Calculated properties

- low-density amorphous structure of InGaZnO4 at 5.53 grams per cubic centimetre, O atom (bonded to 2 In and 2 Zn at 1.92 to 2.12 Å), melt-quench model no. 2, without defects: r²SCAN (remark: such values missed their lab check; a learned potential made the glass) ¹⁷O quadrupole coupling C_Q (eQV_zz/h) -1.50 MHz, electric field gradient asymmetry parameter 0.27